chlorinated α-Al2O3(0001), with 5.1 terminal Cl and 5.1 bridging OH per nm², surface Al atom (bonded to 3 O and Cl; 2.1 Å below the surface's top heavy atom; one of 7 alike)
functional: r2SCAN ΔSCF on r2SCAN+rVV10 geometries
remark: its lab check passed, but had no case like this; its calibration, in a metal, may not carry over
core-level Al 2p3/2 binding energy (from the vacuum level, calibrated to one measured line): 81.21 eV